DFT results

DFT-PBEsol run on orthorhombic Sc3InAl2N6 in Amm2 finished: V/N = 10.6 A^3/atom
DFT-PBEsol run on triclinic ordered CuGaSe0.5Te1.5 in P1 (remark: doubtful: it relaxed to a cell whose proportions differ from the given one's by over 8%) finished: V/N = 25.5 A^3/atom